DFT results

## hexagonal GaN, Ag on the Ga site, charge +1, spin 3/2, about C3v symmetry, nucleus: Ga with 4 N at 1.93 to 1.95 Å, 3.24 Å from the atom with the most spin, mean of 6 alike
HSE06 hybrid DFT results
remark: the isotropic part lacks core polarization
A$_{iso}$(⁶⁹Ga): -24.5 MHz
⁶⁹Ga anisotropic hyperfine parameter b (A∥ = a + 2b): 0.59 MHz

## β-Ga$_2$O$_3$ (space group No. 12), complex of In on the Ga site and Mg on the Ga site, charge +1, spin 1, on the Ga site with 6 O at a mean 2.00 Å and the Ga site with 6 O at a mean 2.00 Å, about C1 symmetry, nucleus: Ga with 4 O at 1.81 to 1.92 Å, 1.92 Å from the atom with the most spin
r2SCAN on HSE06 geometries results
remark: the isotropic part lacks core polarization; in a test radical the isotropic part was over 25% off the all-electron value
A$_{iso}$(⁶⁹Ga): -40.2 MHz
⁶⁹Ga anisotropic hyperfine parameter b (A∥ = a + 2b): 0.98 MHz

## zinc-blende GaP (space group F-43m), Si on P's site, charge 0, spin 1/2, about Cs symmetry, nucleus: Ga with 3 P at 2.35 to 2.39 Å and 1 Si at 2.37 Å, 2.37 Å from the atom with the most spin, mean of 2 alike
PBEsol on HSE06 geometries results
remark: probably depends on the cell's size; sensitive to the k-mesh; the isotropic part lacks core polarization
A$_{iso}$(⁶⁹Ga): -5.17 MHz
⁶⁹Ga anisotropic hyperfine parameter b (A∥ = a + 2b): 4.27 MHz

## ZB GaAs, Ti on the Ga site, charge 0, spin 1/2, about D2d symmetry, nucleus: Ga with 4 As at 2.45 to 2.46 Å, 4.01 Å from the atom with the most spin, mean of 4 alike
r2SCAN on HSE06 geometries results
remark: the isotropic part lacks core polarization; in a test radical the isotropic part was over 25% off the all-electron value
A$_{iso}$(⁶⁹Ga): 1.52 MHz
⁶⁹Ga anisotropic hyperfine parameter b (A∥ = a + 2b): -0.82 MHz